Computed values

Compound & Symmetry & Theory & Binding energy Eb of the lowest-energy direct exciton [eV] & Spectral position of the lowest-energy bright exciton [eV] & n(589 nm) with excitonic effects & expt. \\
\hline
orthorhombic TeO2 & Fdd2, #43 & HSE06+BSE & 0.602 & 4.586 & 2.275 & TeO2 (P41212): refractive index = 2.26 (at 633 nm) \\
tetragonal NaCaAsO4 & I-4, #82 & HSE06+BSE & 1.658 & 5.121 & 1.665 & - \\